crystal, space group, system, functional, result, lab value
Rb2Ti3O7, R-3m, -, PBEsol, "electronic permittivity 4.23; lowest optical vibration at Γ 12 cm⁻¹; highest vibration at Γ, with the longitudinal shift 925 cm⁻¹; width of negative permittivity between 770 and 1250 cm⁻¹ 92 cm⁻¹", -
KTl2InF6, Fm-3m, -, HSE06, "electronic permittivity 2.46; lowest optical vibration at Γ -88 cm⁻¹; highest vibration at Γ, with the longitudinal shift 513 cm⁻¹", -
Li2SiO3 (dilithium metasilicate), Cmc2_1, -, HSE06, calculated least direct gap 7.49 eV; density 2.54 g/cm³; energy above competing phases -38 meV/atom, density 2.52 g/cm³
CuHgSi3As5, P1, "gap: HSE06, wavelength: 589, thickness: 500", r²SCAN, calculated Kane energy of the transition across the least direct gap 4.14 eV, -
RhTeI, C2/m, -, HSE06, calculated least direct gap 1.32 eV, -
Pd2Te2I, P-3m1, -, r2SCAN+rVV10, energy of formation -0.20 eV/atom, -
Na4Nb3SbO12, R-3, -, r²SCAN, "electronic permittivity 4.88; lowest optical vibration at Γ 21 cm⁻¹; highest vibration at Γ, with the longitudinal shift 910 cm⁻¹; mean frequency of the polar vibrations 24 cm⁻¹", -
Sr3Bi4I2, I4/mmm, -, "r2SCAN, from the optical spectrum", plasma energy of the free electrons 5.65 eV, -